{"formula": "SrPtSb", "sg": "P-6m2", "case": "(10-10) surface, ending in Pt over Sb and, on the other side, ending in Sr over Sb", "xc": "r2SCAN+rVV10", "mean surface energy [J/m²]": 1.14, "mean tensile surface stress averaged over directions [N/m]": -0.1}
{"formula": "o-HfO2", "sg": "Pca21, orthorhombic", "case": "Si–Al defect pair (Si_Hf–Al_Hf)", "xc": "HSE06", "remark": "the host may rearrange around Al_Hf–Si_Hf(+2); another spin is within 0.1 eV", "net spin moment (charge +2) [μB]": 3}
{"formula": "CaCo2O4", "sg": "Pnma", "case": "Y on Ca's site, in the growth that favours it most", "xc": "r2SCAN with HSE06 band edges", "remark": "further charges may be stable", "formation energy with Fermi level in mid gap [eV]": 0.58}
{"formula": "C-type Y2O3", "case": "vacancy–Ge defect pair (v_O–Ge_Y)", "xc": "HSE06", "metastable transition level above valence band (+3/+2) [eV]": 3.22, "metastable transition level below conduction band (+3/+2) [eV]": 2.44, "metastable transition level above valence band (+2/+1) [eV]": 2.22, "metastable transition level below conduction band (+2/+1) [eV]": 3.44, "metastable transition level above valence band (+1/0) [eV]": 4.31, "metastable transition level below conduction band (+1/0) [eV]": 1.35}
{"formula": "wurtz-stannite Ag2CdGeS4", "case": "Cd-on-Ag antisite (Cd_Ag)", "xc": "r2SCAN with HSE06 band edges", "remark": "further charges may be stable", "transition level above valence band (+1/0) [eV]": 1.73, "transition level below conduction band (+1/0) [eV]": 0.03}
{"formula": "alpha-quartz SiO2", "sg": "P3221, trigonal", "case": "F–Mg defect pair (F_i–Mg_Si)", "xc": "PBE0", "remark": "Mg_Si–F_i(-3) may not be converged; Mg_Si–F_i can rearrange into a lower defect", "transition level above valence band (-2/-3) [eV]": 5.01}
{"formula": "cubic ordered Ba0.25Sr0.75F2", "sg": "Pm-3m, cubic", "case": "S at the F position (S_F)", "xc": "r2SCAN with HSE06 band edges", "remark": "further charges may be stable", "unpaired electrons (charge +3)": 0.00, "unpaired electrons (charge +2)": 1, "unpaired electrons (charge +1)": 0.00, "unpaired electrons (charge 0)": 1, "unpaired electrons (charge -1)": 0.00}
{"formula": "Zn2SiO4", "sg": "R-3", "case": "neutral Si vacancy, Si-rich", "xc": "r2SCAN", "formation energy [eV]": 13.68}
{"formula": "CsHSi2O5", "sg": "Pnma", "case": "(001) surface, ending in half a plane of H over Cs", "xc": "r2SCAN", "filled surface states above valence top [eV]": 0.75, "tensile surface stress averaged over directions [N/m]": 0.1}
{"formula": "tetragonal BaCuSF", "sg": "P4/nmm, tetragonal", "case": "S-on-F antisite (S_F), defect formation energy minimized over growth conditions", "xc": "r2SCAN with HSE06 band edges", "remark": "further charges may be stable", "formation energy with Fermi level in mid gap [eV]": 2.05}
{"formula": "wurtzite ZnO", "sg": "P63mc", "case": "vacancy of Zn next to interstitial H", "xc": "HSE06", "binding energy (positive if they attract) (v_Zn(0) + H_i(+1) → v_Zn–H_i(+1)) [eV]": 1.76, "binding energy (positive if they attract) (v_Zn(-1) + H_i(+1) → v_Zn–H_i(0)) [eV]": 2.27, "binding energy (positive if they attract) (v_Zn(-2) + H_i(+1) → v_Zn–H_i(-1)) [eV]": 2.71}
{"formula": "rhombohedral potassium neodymium dysprosium telluride (K4NdDy3Te8)", "sg": "R-3m, rhombohedral", "case": "neutral missing Te atom (v_Te), Wyckoff position 18h (0.16, 0.84, 0.1), in the Te-rich limit", "xc": "r2SCAN+rVV10", "unrelaxed formation energy [eV]": 4.51}